First-principles data

Crystal; Symmetry; Functional; Spectral reflectance R(λ) at 450 nm [%]; Spectral reflectance R(λ) at 550 nm [%]; Spectral reflectance R(λ) at 633 nm [%]; Spectral reflectance R(λ) at 650 nm [%]
La6RuPdPt2; R3; DFT-r2SCAN; 49; 49; 51; 51
Mo2YSi2C; P4/mmm, No. 123; DFT-r2SCAN; 43; 55; 56; 56
RhNi2Sc4; R-3m, No. 166; DFT-r2SCAN; 40; 44; 48; 50
Pt5PdCo4; P4/mmm, No. 123; DFT-r2SCAN; 65; 68; 67; 68